DFT results

Compound & Symmetry & measured & Method & Bulk elastic modulus [GPa] \\
\hline
ordered Sn0.3Ge0.4Si0.3 & Cm & - & MACE-MPA-0 (machine-learned potential) & 60 \\
rutile NiF2 & P42/mnm & bulk modulus = 119.75 GPa (298 K, isothermal) & DFT (PBEsol) & 127 \\
InGa3Sb3As & P3m1 & - & PET-OMAD-S (machine-learned potential) & 48 \\
Ag-Cu-Ni-Sn compound Ag4CuNiSn2 & Pm & - & MACE-MPA-0 (machine-learned potential) & 82 \\